Calculated properties

Formula & Symmetry & System & Functional & Remark & Result \\
\hline
cubic Cu & Fm$\bar{3}$m, cubic & hop of a single Ru impurity into an adjacent Cu vacancy, jump vector (0, 0.5, 0.5) in fractional coordinates, jump length 2.53 Å & r2SCAN & not checked against measurements; not relaxed in its magnetic state & migration energy E$_{m}$ 1.01 eV \\
ClF3 adsorbed on Si(100)-(2×1), with one Cl on each dimer atom & - & coverage 0.85 per nm², intact & RPBE-D3//r2SCAN+rVV10 & not checked against measurements; at best metastable, as a reacted form is lower in r2SCAN+rVV10 & adsorption energy E$_{ads}$ (negative = exothermic) -0.13 eV \\
glassy InGaZnO$_{4}$ & - & In atom (bonded to 5 O; 3.86 Å from the defect) at interstitial H (charge -1; as H on metal; nearest metals Zn at 1.7 Å, In at 1.9 Å, Zn at 2.7 Å, In at 2.9 Å and Ga at 3.3 Å) & r2SCAN & not checked against measurements; a learned potential made the glass; usually not the lowest form at this charge; includes a lasting rearrangement of the glass; without the cell's charged background, about 0.2 eV higher per unit of positive charge; with the core hole its sign may differ & initial-state In 1s core-level binding energy shift relative to the In average in the defect-free film 0.30 eV; initial-state ΔBE(In 1s) vs. the same atom without the defect -0.12 eV \\
gaseous CoClBr⁺ & - & quintet, cation of: bromochlorocobalt & ωB97X-D3(BJ) & - & Co partial atomic charge (Hirshfeld) 0.69 e; Cl partial atomic charge (Hirshfeld) 0.04 e; Br partial atomic charge (Hirshfeld) 0.27 e; Hirshfeld spin population ρ$_{spin}$(Co) 2.90; Hirshfeld spin population ρ$_{spin}$(Cl) 0.42; Hirshfeld spin population ρ$_{spin}$(Br) 0.69 \\